First-principles data

[r2SCAN] magnesium-doped c-GaN with a doping level of 10^15.8 cm⁻³, grown in 10^0 bar of hydrogen at 900 °C (anion share 1) and post-annealed at 800 °C (remark: hydrogen from H2 or its compound with the anion, whichever gives it the lower chemical potential): Fermi level at 300 K = 0.250 eV, acceptor level = 0.127 eV
[the study of doping limits (r2SCAN, against HSE06's band edges)] Mg3BN3 (magnesium boron nitride) (P4/mmm, No. 123): n-type doping limit below the conduction-band bottom = -0.79 eV, p-type doping limit above the valence-band top = 0.09 eV
[r2SCAN+rVV10] ThCoH4 (P21/m): largest atomic moment = 0.83 μB, magnetisation = 0.00 T, size of the spin polarisation at Fermi level = 0.0 %, lead of parallel spins over the best other order = -37 meV per magnetic atom
[r²SCAN] L21 GaTaNi2: density = 11.77 g/cm³, cohesive energy = 5.39 eV/atom, states at Fermi level = 0.48 per eV per atom